First-principles data

formula & space group & system & method & result & experiment \\
\hline
Cd$_4$S$_3$Te & P$\bar{4}$3m, #215 & uniaxially strained by +1.6% along [111] & PBE+D3(BJ) & hole effective mass m$_h$* harmonically averaged over directions 0.233 m_e & - \\
Fe$_4$N & Pm$\bar{3}$m, #221 & - & LDA & total magnetic moment per atom 1.51 Bohr magnetons per atom & saturation moment per atom 1.8 μB (approximate, magnetometer) \\